ordered GaAlSb₁.₅P₃.₅ [Imm2] by PBEsol -> density 4.003 g/cm³, mean distance to the nearest neighbour 2.408 Å, lattice constant a 3.868 Å, lattice constant b 27.41 Å, lattice constant c 6.068 Å, mean distance from the Sb site to its 4 nearest neighbours 2.708 Å
RbCdAsBr3Cl3 [P1] by PBEsol -> density 3.477 g/cm³, mean distance to the nearest neighbour 2.643 Å, lattice constant a 6.779 Å, lattice constant b 6.779 Å, lattice constant c 7.399 Å, mean distance from the As site to its 6 nearest neighbours 2.575 Å